{"compound": "GaN/AlₓGa₁₋ₓN (x = 0.875), (0001) orientation, at the in-plane lattice constant of GaN", "method": "HSE06 + SOC", "electron barrier from the first layer into the second [eV]": 1.111, "calculated first layer's gap [eV]": 3.223, "calculated second layer's gap [eV]": 4.799}
{"compound": "GaAs/Al0.1875Ga0.8125As on GaAs0.875P0.125(110)", "method": "HSE06 + SOC", "electron barrier from the first layer into the second [eV]": 0.116, "hole barrier from the first layer into the second [eV]": 0.106, "calculated first layer's gap [eV]": 1.345, "calculated second layer's gap [eV]": 1.567}
{"compound": "β-Al₁.₂₅In₀.₂₅Ga₀.₅O₃/β-(AlₓGa₁₋ₓ)₂O₃ (x = 0.375), (−201) orientation, at the in-plane lattice constant of β-Ga₂O₃", "method": "a dielectric-dependent hybrid + SOC", "electron barrier from the first layer into the second [eV]": -0.205, "calculated first layer's gap [eV]": 5.958, "calculated second layer's gap [eV]": 5.731}
{"compound": "Zn₀.₉₃₇₅Mg₀.₀₆₂₅S₀.₀₆₂₅Se₀.₉₃₇₅/MgS, (001) orientation, at the in-plane lattice constant of GaAs", "method": "HSE06 + SOC", "electron barrier from the first layer into the second [eV]": 0.576, "hole barrier from the first layer into the second [eV]": 1.556, "calculated first layer's gap [eV]": 2.402, "calculated second layer's gap [eV]": 4.534}